DFT results

tetragonal Mn5NbTa4 (P4/mmm) | r2SCAN meta-GGA | mean atoms-in-molecules (AIM) basin volume for Ta 14.5 Å^3 | mean atoms-in-molecules (AIM) basin volume for Nb 14.1 Å^3 | mean atoms-in-molecules (AIM) basin volume for Mn 13.8 Å^3